PBEsol gives ReO3-type WO3 a calculated largest E_g near the Fermi energy of 0.297 eV and a calculated energy gap between occupied and unoccupied states of 0.297 eV. In experiments on WO3 (phase not stated), the band gap is 2.8 eV (indirect, approximate).